According to HSE06, SnK2Se3 (P-1) has a formation enthalpy of -0.99 eV atom⁻¹.
According to DD-r²SCANH with spin-orbit coupling, BeCdSe2 (Pna21) has a theoretical energy band gap of 3.17 eV.
At the HSE06 with spin-orbit coupling where it matters, averaged at 300 K, over all directions level, GaMg2SbN4 (Pmn21) shows a HSE06 mean hole effective mass mh* of 1.62 m0.
According to r²SCAN, a neutral vacant palladium site in Ga2Pd3La2 (Cmcm) (Pd-rich) has a ΔEf of 1.64 eV.
At the r²SCAN level, SrSCl (Cmce) shows a density of 3.27 g/cm^3, an E_compound − E_competing phases of 83 meV per atom and a cohesive energy per atom of 4.18 eV atom⁻¹.
According to r²SCAN+U, SnMoF5 (C2/c) has a magnetic moment per atom of 0.00 Bohr magnetons per atom.
According to r²SCAN, Ga2MoTi3 (Cmmm) has a density of 6.73 g/cm^3, an E_compound − E_competing phases of -28 meV per atom, a cohesive energy per atom of 4.71 eV atom⁻¹ and a density of states at the Fermi level of 0.29 per eV per atom.
According to r²SCAN, a (100)-oriented surface of Sn7HfO16 (Immm) has an ionization potential (IP) of 7.76 eV.
According to G₀W₀@r²SCAN, before the exciton, TiTm2O5 (Pnma) (remark: 4f levels left out) has a theoretical Eg (G0W0, no excitonic correction) of 5.84 eV.
According to HSE06, thortveitite-type cadmium pyrovanadate has a theoretical energy band gap of 4.10 eV.
At the r²SCAN+rVV10 level, Li2HgSiSe4 (I-42m) shows a density of 4.92 g/cm^3, an E_compound − E_competing phases of -11 meV per atom and a cohesive energy per atom of 3.27 eV atom⁻¹.
At the r²SCAN level, Ag5YSr2S6 (C2/m) shows a compression modulus of 63 GPa.